amorphous In-Zn oxide (In:Zn = 1:1), O atom (bonded to 3 In and 1 Zn at 1.96 to 2.34 Å), defect-free, quenched sample 4 by HSE06 on r²SCAN geometries (remark: such values missed their lab check; a learned potential made the glass) => ¹⁷O C_Q 2.98 MHz
aminated m-HfO2(001) with 3.8 bridging NH2/nm² and 3.8 bridging OH/nm², O atom (in C5H7O2; bonded to C, and to Hf of the surface) of reacted acetylacetone (enol) (split into C5H7O2 (on Hf) and H (on N)), at a coverage of 0.95/nm² by HSE06 ΔSCF on r²SCAN+rVV10 geometries (remark: not checked against measurements; the surface is metastable, as it has a lower form; other products may be lower) => ΔBE(O 1s) relative to gas-phase acacH (O bonded to C) -0.67 eV
MoSi2 (space group #139), platinum diffusion by exchange with a vacancy, substitutional on the Mo site, paired with a Mo vacancy, chemical potentials limited by the elemental phases or spontaneous vacancy formation, competing compounds neglected by DFT (r2SCAN) (remark: this method missed its lab check; may not be converged with the cell's size; an upper bound; diffusion in real samples may be far faster) => E_a for diffusion, equilibrium c_v, Mo-rich 9.93 eV, E_a for diffusion, equilibrium c_v, Si-rich 8.52 eV
germanium-doped ZrO2, antipolar orthorhombic phase (Pbca), dopant concentration 6.25% of cation sites, epitaxially strained to the (111) plane of the polar phase at +2% biaxial strain, in its own lowest-energy orientation, single Zr30Ge2O64 SQS by HSE06 on r²SCAN+rVV10 geometries (remark: not checked against measurements; the polar phase is strongly distorted) => highest occupied electronic level measured from that of the polar Pca2_1 film, with energies lined up at the anions 0.07 eV, anion-aligned conduction band edge, with the polar Pca21 film's conduction band edge as zero -0.57 eV
bare (111)-oriented iridium surface, F atom (bonded to S; F-S 1.67 Å; one of 2 alike) of intact adsorbed SF4, at a coverage of 0.98/nm² by RPBE ΔSCF on r²SCAN+rVV10 geometries (remark: its lab check passed, but had no case like this; at best metastable, as a reacted form is lower) => F 1s core-level binding energy (CLBE, Fermi-level reference, aligned to one measured peak) 684.64 eV
Ru (0001), bare, reaction Ru(EtCp)2 → C14H17Ru* + H* (by C-H scission; Ru(EtCp)2 = bis(ethylcyclopentadienyl)ruthenium) at a full inhibitor layer of trimethoxy(propyl)silane (bound by Si(nPr)(OMe)3 → SiC6H15O3* + ½ H2; 1.9 per nm²), lateral cell area: 1.57 nm² by r²SCAN+rVV10 (remark: not checked against measurements) => energy change of reaction from isolated reactants to adsorbed products -0.17 eV
Al2O3, PKA on the O sublattice, corundum-type, 190-atom simulation cell at 0 K, primary knock-on atom bonded to 4 Al, launched ~3° off [11-20] and 24° off the vector to a bonded neighbour, aimed to miss the O atom 4.8 Å ahead by 0.2 Å by r²SCAN molecular dynamics => greatest distance of the primary recoil atom from its original site for an initial kinetic energy of 11.9 eV 1.00 Å, greatest distance of the primary recoil atom from its original site for an initial kinetic energy of 17.2 eV 1.29 Å, greatest distance of the primary recoil atom from its original site for an initial kinetic energy of 20.6 eV 1.48 Å, greatest distance of the primary recoil atom from its original site for an initial kinetic energy of 24.8 eV 1.73 Å, greatest distance of the primary recoil atom from its original site for an initial kinetic energy of 29.7 eV 2.03 Å, greatest distance of the primary recoil atom from its original site for an initial kinetic energy of 35.7 eV 2.43 Å
boron-doped SiGe (F-43m) with a dopant concentration of 8.7×10²⁰ atoms/cm³ (3.7% of the silicon replaced), ordered alloy phase, periodic dopants in the neutral charge state, undoped r2SCAN lattice vectors, spin-orbit effects omitted by LAK on r²SCAN geometries (remark: not checked against measurements) => VBM position above E_F in the charged, jellium-compensated undoped cell with the same hole count 0.320 eV